At the PBEsol+DMFT level, hexagonal CrSi$_2$ shows a largest long-lived d-shell local moment in the paramagnetic state of 0.078 μ_B and a largest instantaneous d-electron local moment of 1.808 μ_B.
At the optB88-vdW level, PbCd$_2$SSe$_2$ [P$\bar{3}$m1] (remark: doubtful: the gap is so narrow that the bands may be inverted) shows a harmonic mean of the directional hole effective masses of 0.510 m₀.
At the HSE level, Ba3SSe2 [P-3m1] shows a calculated direct band gap of 3.133 eV.
According to r²SCAN, MgCdZn$_3$Te$_5$ [R3m] has a calculated energy gap of 1.48 eV.
According to BLYP, MoCo$_2$ [Immm] (+1% equibiaxial strain in (001)) has a density of electronic states g(E) within roughly 0.2 eV on either side of the Fermi level of 1.366 states/eV per atom, a Fermi-surface average of v$_F$ of 2.702 10⁵ m/s, a near-E$_F$ spin polarization of -38.31 % and a largest single-site spin moment (m$_{max}$) of 0.641 μ_B.
According to r²SCAN+D3(BJ), RbKLi$_2$Se$_2$ [P4mm] (+1.5% equibiaxial strain in (110)) has a total energy per atom referenced to zero strain of 2.081 meV per atom and an average in-plane normal stress (+ tensile, − compressive) of 0.864 GPa.
At the r²SCAN+rVV10 level, TaPd$_2$Ni [P4/mmm] (-1.2% equibiaxial strain in (001)) shows a density of electronic states g(E) within roughly 0.2 eV on either side of the Fermi level of 1.190 states/eV per atom, a Fermi-surface average of v$_F$ of 2.108 10⁵ m/s, a near-E$_F$ spin polarization of 46.33 %, a largest single-site spin moment (m$_{max}$) of 0.311 μ_B, a total energy per atom referenced to zero strain of 4.436 meV per atom and an average in-plane normal stress (+ tensile, − compressive) of -4.231 GPa.
At the HSE level, CdZn2O3 [Cmc21] shows a calculated direct band gap of 1.803 eV.
At the r²SCAN level, MgZn$_3$S$_4$ [Pmm2] shows a theoretical density of 3.562 g/cc, an average nearest-neighbor distance of 2.348 Å, a unit-cell parameter a of 3.854 Å, a length of lattice vector b of 7.724 Å, a c of 5.460 Å and a ⟨d⟩ from the S site to its 4 NNs of 2.364 Å.
According to HSE, Ba$_4$PCl$_5$ [Immm] (remark: doubtful: it includes the strain energy of another functional's geometry) has a formation energy from the elements of -2.39 eV per atom.
At the rVV10 level, C$_4$F$_{12}$P$_2$ [P$\bar{1}$] (remark: without LO-TO splitting) shows a highest phonon wavenumber at q = 0 (without LO–TO splitting) of 1115 cm⁻¹.
According to SCAN+rVV10, PdPt7Ge2 [Cm] has a formation energy from the elements of -0.30 eV per atom.